Simulation summary

InLi3Mo8O32Pr4 (space group C2, No. 5) / r2SCANh (remark: 4f moments left out) / magnetic moment 0.00 μB per atom
Ag7As16BeHgIn23Se16 (space group P1, No. 1) / HSEsol / magnetic moment 0.00 μB per atom
Y2Pd3Hg5Te2 (space group Amm2) / DFT-r2SCAN / magnetic moment 0.00 μB per atom
CoGe47Ti47V (space group Pm, No. 6) / DFT-r2SCAN (remark: the magnetic order is undecided) / magnetic moment 0.02 μB per atom
Pd17Se15 (space group Pm-3m, No. 221) / DFT (LDA) / magnetic moment 0.00 μB per atom
Ir2AgP2Br (space group I4/mmm) / DFT-r2SCAN / magnetic moment 0.00 μB per atom
B3Ru4 (space group P63mc, No. 186) / DFT-r2SCAN / magnetic moment 0.00 μB per atom
Li2PtSi3 (space group P63/mmc) / DFT-r2SCAN / magnetic moment 0.00 μB per atom
Ba15Ir4O45Sc16 (space group C2/m, No. 12) / HSEsol / magnetic moment 0.00 μB per atom
C4GaV8 (space group C2/m, No. 12) / r2SCAN+rVV10 / magnetic moment 0.00 μB per atom
Sc3Pb2N2 (space group P-3m1) / DFT-r2SCAN / magnetic moment 0.00 μB per atom
ThAs2 (space group Pnma) / DFT-r2SCAN / magnetic moment 0.00 μB per atom
Ag6Cs2Cu44K (space group P-3m1, No. 164) / DFT-PBEsol / magnetic moment 0.00 μB per atom
ThTe (thorium monotelluride) (space group I41md, No. 109) / r2SCAN+rVV10 / magnetic moment 0.00 μB per atom
BaBe2WN4 (space group P31c) / DFT-r2SCAN / magnetic moment 0.00 μB per atom
NaLi2Mg6Ga3Te12 (space group I-42m) / r2SCAN+rVV10 / magnetic moment 0.00 μB per atom